Calculated properties

- Rb₂Li₂P₂S₆ (C2/m, No. 12): r2SCAN+rVV10 EFG Vzz (Rb) 3.50 ×10²¹ V/m², EFG asymmetry (Rb) 0.14, Rb NQCC (absolute value) 11.3 MHz, highest nuclear quadrupole resonance frequency of rubidium 5.67 MHz, EFG Vzz (Li) 0.187 ×10²¹ V/m², EFG asymmetry (Li) 0.97
- NbV₂S₆ (C2/m, No. 12): r2SCAN+rVV10 EFG Vzz (Nb) -6.51 ×10²¹ V/m², EFG asymmetry (Nb) 0.24, Nb NQCC (absolute value) 50.4 MHz, highest nuclear quadrupole resonance frequency of niobium 8.36 MHz, EFG Vzz (V) -3.67 ×10²¹ V/m², EFG asymmetry (V) 0.26
- Y₂Te₂S (Ibam, No. 72): r2SCAN+rVV10 EFG Vzz (Y) -5.27 ×10²¹ V/m², EFG asymmetry (Y) 0.31, EFG Vzz (Te) 6.52 ×10²¹ V/m², EFG asymmetry (Te) 0.97, EFG Vzz (S) -3.43 ×10²¹ V/m², EFG asymmetry (S) 0.45
- K₂SnSe₃ (P1̄, No. 2): r2SCAN+rVV10 EFG Vzz (Sn) -11.8 ×10²¹ V/m², EFG asymmetry (Sn) 0.99
- LiTh₂(PO₄)₃ (Cc, No. 9): r2SCAN meta-GGA EFG Vzz (Li) -0.27 ×10²¹ V/m², EFG asymmetry (Li) 0.95, Li NQCC (absolute value) 0.264 MHz, highest nuclear quadrupole resonance frequency of lithium 0.151 MHz
- Th3AgC (Cmcm): r2SCAN meta-GGA EFG Vzz (Ag) 7.29 ×10²¹ V/m², EFG asymmetry (Ag) 0.06, EFG Vzz (C) 0.21 ×10²¹ V/m², EFG asymmetry (C) 0.51
- CaSn₂O₃ (Pnma, No. 62): r2SCAN+rVV10 EFG Vzz (Ca) 2.80 ×10²¹ V/m², EFG asymmetry (Ca) 0.22, Ca NQCC (absolute value) 2.76 MHz, highest nuclear quadrupole resonance frequency of calcium 0.588 MHz, EFG Vzz (Sn) -27.0 ×10²¹ V/m², EFG asymmetry (Sn) 0.31
- Cu₃MnS₄ (P4̄3m, No. 215): r2SCAN meta-GGA EFG Vzz (Cu) -0.92 ×10²¹ V/m², EFG asymmetry (Cu) 0.06, Cu NQCC (absolute value) 4.90 MHz, highest nuclear quadrupole resonance frequency of copper 2.45 MHz, EFG Vzz (Mn) -0.095 ×10²¹ V/m², EFG asymmetry (Mn) 0.00
- BaSrAu₄ (Immm, No. 71): r2SCAN meta-GGA EFG Vzz (Ba) 1.37 ×10²¹ V/m², EFG asymmetry (Ba) 0.37, Ba NQCC (absolute value) 7.82 MHz, highest nuclear quadrupole resonance frequency of barium 4.00 MHz, EFG Vzz (Sr) -1.11 ×10²¹ V/m², EFG asymmetry (Sr) 0.69
- Hf₄GaSb (P4/mcc, No. 124): r2SCAN meta-GGA EFG Vzz (Hf) 9.03 ×10²¹ V/m², EFG asymmetry (Hf) 0.07, Hf NQCC (absolute value) 736 MHz, highest nuclear quadrupole resonance frequency of hafnium 158 MHz, EFG Vzz (Ga) 7.36 ×10²¹ V/m², EFG asymmetry (Ga) 0.00
- BaSrPb (Pnma, No. 62): r2SCAN meta-GGA EFG Vzz (Ba) 5.16 ×10²¹ V/m², EFG asymmetry (Ba) 0.44, Ba NQCC (absolute value) 29.4 MHz, highest nuclear quadrupole resonance frequency of barium 15.2 MHz, EFG Vzz (Sr) 1.67 ×10²¹ V/m², EFG asymmetry (Sr) 0.08
- BaFe₂OS₂ (Pmmn, No. 59): r2SCAN meta-GGA EFG Vzz (Ba) 4.86 ×10²¹ V/m², EFG asymmetry (Ba) 0.59, Ba NQCC (absolute value) 27.7 MHz, highest nuclear quadrupole resonance frequency of barium 14.6 MHz, EFG Vzz (Fe) 6.40 ×10²¹ V/m², EFG asymmetry (Fe) 0.53
- TlPaWO₆ (Imma, No. 74): r2SCAN meta-GGA EFG Vzz (Tl) -16.4 ×10²¹ V/m², EFG asymmetry (Tl) 0.19, EFG Vzz (Pa) -24.5 ×10²¹ V/m², EFG asymmetry (Pa) 0.01, EFG Vzz (W) 7.41 ×10²¹ V/m², EFG asymmetry (W) 0.41
- Ba₆NiPtAu₂ (R3, No. 146): r2SCAN meta-GGA EFG Vzz (Ni) 0.43 ×10²¹ V/m², EFG asymmetry (Ni) 0.00, Ni NQCC (absolute value) 1.67 MHz, highest nuclear quadrupole resonance frequency of nickel 0.835 MHz
- CaMgPt₂Al₂ (P3̄m1, No. 164): r2SCAN meta-GGA EFG Vzz (Ca) -1.60 ×10²¹ V/m², EFG asymmetry (Ca) 0.00, Ca NQCC (absolute value) 1.58 MHz, highest nuclear quadrupole resonance frequency of calcium 0.338 MHz, EFG Vzz (Mg) 0.67 ×10²¹ V/m², EFG asymmetry (Mg) 0.00
- Ca₅Zn₄Sn (P4/mmm, No. 123): r2SCAN meta-GGA EFG Vzz (Sn) -14.5 ×10²¹ V/m², EFG asymmetry (Sn) 0.00
- BaCuP (I4₁md, No. 109): r2SCAN meta-GGA EFG Vzz (Ba) -9.26 ×10²¹ V/m², EFG asymmetry (Ba) 0.20, Ba NQCC (absolute value) 52.8 MHz, highest nuclear quadrupole resonance frequency of barium 26.6 MHz, EFG Vzz (Cu) 12.4 ×10²¹ V/m², EFG asymmetry (Cu) 0.11
- V₃Zn₂C (P4₁32, No. 213): r2SCAN meta-GGA EFG Vzz (V) 8.99 ×10²¹ V/m², EFG asymmetry (V) 0.86, V NQCC (absolute value) 11.3 MHz, highest nuclear quadrupole resonance frequency of vanadium 2.23 MHz, EFG Vzz (Zn) -2.21 ×10²¹ V/m², EFG asymmetry (Zn) 0.00
- BaPt₂B (Ima2, No. 46): r2SCAN meta-GGA EFG Vzz (Ba) 11.6 ×10²¹ V/m², EFG asymmetry (Ba) 0.20, Ba NQCC (absolute value) 66.0 MHz, highest nuclear quadrupole resonance frequency of barium 33.2 MHz, EFG Vzz (B) -1.25 ×10²¹ V/m², EFG asymmetry (B) 0.19
- Ba₂MnSi₂O₇Cl (P4bm, No. 100): r2SCAN+U EFG Vzz (Ba) -9.28 ×10²¹ V/m², EFG asymmetry (Ba) 0.57, Ba NQCC (absolute value) 52.9 MHz, highest nuclear quadrupole resonance frequency of barium 27.8 MHz, EFG Vzz (Mn) 2.86 ×10²¹ V/m², EFG asymmetry (Mn) 0.00
- RbLa2AgS4 (Cmcm): r2SCAN+rVV10 EFG Vzz (Rb) 1.09 ×10²¹ V/m², EFG asymmetry (Rb) 0.36, Rb NQCC (absolute value) 3.53 MHz, highest nuclear quadrupole resonance frequency of rubidium 1.80 MHz, EFG Vzz (Ag) -3.18 ×10²¹ V/m², EFG asymmetry (Ag) 0.52
- CaMg2Au2In2 (R-3m): r2SCAN meta-GGA EFG Vzz (Ca) 0.02 ×10²¹ V/m², EFG Vzz (Mg) -0.31 ×10²¹ V/m², EFG asymmetry (Mg) 0.00, Mg NQCC (absolute value) 1.50 MHz, highest nuclear quadrupole resonance frequency of magnesium 0.451 MHz, EFG Vzz (In) 24.2 ×10²¹ V/m²
- HfRh₆SiP₃ (P6̄, No. 174): r2SCAN meta-GGA EFG Vzz (Hf) -3.13 ×10²¹ V/m², EFG asymmetry (Hf) 0.00, Hf NQCC (absolute value) 255 MHz, highest nuclear quadrupole resonance frequency of hafnium 54.6 MHz, EFG Vzz (Si) -0.22 ×10²¹ V/m², EFG asymmetry (Si) 0.00
- WMo₂Te₆ (P6̄m2, No. 187): r2SCAN+rVV10 EFG Vzz (W) -19.9 ×10²¹ V/m², EFG asymmetry (W) 0.00, EFG Vzz (Mo) -7.02 ×10²¹ V/m², EFG asymmetry (Mo) 0.00, Mo NQCC (absolute value) 3.74 MHz, highest nuclear quadrupole resonance frequency of molybdenum 1.12 MHz
- La₃AlC₃ (Pmma, No. 51): r2SCAN+rVV10 EFG Vzz (Al) -4.02 ×10²¹ V/m², EFG asymmetry (Al) 0.03, Al NQCC (absolute value) 14.2 MHz, highest nuclear quadrupole resonance frequency of aluminum 4.27 MHz
- RhTi2Se6 (C2/m): r2SCAN+rVV10 EFG Vzz (Rh) 4.81 ×10²¹ V/m², EFG asymmetry (Rh) 0.04, EFG Vzz (Ti) -3.64 ×10²¹ V/m², EFG asymmetry (Ti) 0.32, Ti NQCC (absolute value) 21.7 MHz, highest nuclear quadrupole resonance frequency of titanium 4.61 MHz
- Ag₄Zn₂Ga (Cmmm, No. 65): r2SCAN meta-GGA EFG Vzz (Zn) 0.29 ×10²¹ V/m², EFG asymmetry (Zn) 0.75, Zn NQCC (absolute value) 0.845 MHz, highest nuclear quadrupole resonance frequency of zinc 0.233 MHz, EFG Vzz (Ga) 3.16 ×10²¹ V/m², EFG asymmetry (Ga) 0.43
- C₂₀H₂₀CuF₆N₄P (I4̄, No. 82): r2SCAN+rVV10 EFG Vzz (N) -7.16 ×10²¹ V/m², EFG asymmetry (N) 0.26, N NQCC (absolute value) 3.54 MHz, highest nuclear quadrupole resonance frequency of nitrogen 2.88 MHz, EFG Vzz (Cu) 0.85 ×10²¹ V/m², EFG asymmetry (Cu) 0.00
- SbO(SO₄) (P1̄, No. 2): r2SCAN meta-GGA EFG Vzz (S) -2.46 ×10²¹ V/m², EFG asymmetry (S) 0.79, S NQCC (absolute value) 4.13 MHz, highest nuclear quadrupole resonance frequency of sulfur 2.27 MHz
- alpha-Na₂Si₂O₅: r2SCAN meta-GGA EFG Vzz (Na) -0.77 ×10²¹ V/m², EFG asymmetry (Na) 0.78, Na NQCC (absolute value) 1.94 MHz, highest nuclear quadrupole resonance frequency of sodium 1.06 MHz, EFG Vzz (Si) -3.57 ×10²¹ V/m², EFG asymmetry (Si) 0.25
- GdPdAl (P6̄2m, No. 189): r2SCAN meta-GGA EFG Vzz (Gd) -6.67 ×10²¹ V/m², EFG asymmetry (Gd) 0.86, Gd NQCC (absolute value) 205 MHz, highest nuclear quadrupole resonance frequency of gadolinium 114 MHz, EFG Vzz (Al) -1.06 ×10²¹ V/m², EFG asymmetry (Al) 0.34
- Rb₂PbS₂ (P2₁/c, No. 14): r2SCAN+rVV10 EFG Vzz (Pb) -22.4 ×10²¹ V/m², EFG asymmetry (Pb) 0.70